Simulation summary

Formula	Space group	Case	Theory	Remark	Electron effective mass [m₀]	lab value
BaSrTi2O6 (BST 50/50)	#160	-	PBE	-	1.10	-
Sr2ZrTiO6	Amm2	-	PBE	-	0.69	-
beta-manganese(II) pyrovanadate	#12	+1.5% strain applied along the [100] axis	PBE	doubtful: the gap is so narrow that the bands may be inverted	1.34	-
KAgO	#139	sheared by +3% between the [110] and [001] axes	PBEsol	-	0.55	-
AlBN2	#25	pressurized to 1 GPa	rev-vdW-DF2	-	0.46	-
NaCl-type strontium monosulfide	-	+2% strain applied along the [001] axis	r²SCAN	doubtful	0.42	-
CsBr (caesium bromide)	#221	at the lattice parameters of CsI	MS2	-	0.38	-
Rb2ScAgBr6	#225	+4.5% isotropic strain within the (111) plane	rSCAN	-	0.55	-
ordered In0.5Ga0.5S	#23	-	PBE	doubtful: the gap is so narrow that the bands may be inverted	0.38	-
CuZn2ScSe4	#121	-	r²SCAN	doubtful	0.67	-
rhombohedral double perovskite Ba2BiTaO6	-	-	r²SCAN	-	0.50	-
TiSnS4	#156	-	AM05	-	0.87	-
Ga4Al3As7	#8	-1.2% isotropic strain within the (100) plane	LDA	doubtful	0.07	-
PbSnO2	#36	pressurized to 3 GPa	PBE+rVV10L	doubtful: the k-points may have missed a band edge, or a crossing of bands	0.23	-
wurtzite cadmium(II) telluride	-	-	LDA	-	0.06	CdTe (cubic, F-43m): electron mass = 0.096 m_e
InGaAlN3	#8	-	PBE	-	0.15	-
TiRuTe	F-43m	-	PBEsol	-	0.62	-
cubic lanthanum aluminum oxide	-	+0.5% isotropic strain within the (001) plane	PBE	-	0.56	-
Li2ZrTeO6	#146	-	r²SCAN	-	0.77	-
Pb3ZrSn2O9	Cm	-	r²SCAN	doubtful	0.39	-
SnZrO3	#99	-	r²SCAN	-	0.34	-
BaNCSCl	#11	-	PBE	-	1.31	-
GaAlBN3	P3m1	at 10 GPa	mBJ	-	0.44	-
KAlMo2O8 (potassium aluminium molybdate)	#164	+2.4% isotropic strain within the (0001) plane	PBE	doubtful	4.15	-
Ba2YInSe5	#36	(001) biaxial strain, ε∥ = +4.5%, ε⊥ = 0	r²SCAN	-	0.26	-
MgV2O6	C2/m	-	WC	doubtful	2.75	-
KPb2O6I	#225	-	PBE	-	0.40	-
ordered Ge2.5Si0.5N4	#82	-	PBEsol	-	0.26	-
Zn4Te3Se	P-43m	-	r²SCAN	-	0.12	-
LiF	Fm-3m	+1.6% uniaxial strain along [001], other dimensions held	WC	-	0.88	-
ZrO2	C2/m	-	PBEsol	-	2.29	-
LiNbO3-type zinc metagermanate	-	(0001) biaxial strain, ε∥ = +2%, ε⊥ = 0	PBE+D3	-	0.16	-